First-principles data

* Al(CH₃)₂F(ads) → Al(CH₃)₂(ads) + F(ads) on the Ru(0001) surface: rev-vdW-DF2 (remark: this method missed its lab check; only an estimate, as no saddle converged; a reactant or product has no intact minimum) apparent activation barrier, referenced to the gas-phase reactant -0.72 eV